(1 1 2) Lu3HfPt4Sn4 surface (space group I-42m); r2SCAN; γ_surf 1.40 J/m2
CaCd3O4 (space group Pm-3m); r2SCAN+rVV10; ρ_calc 7.03 g/cm^3; formation energy ΔEcp relative to the most competing phases 1 meV/atom; crystal binding energy relative to isolated atoms 4.02 eV/atom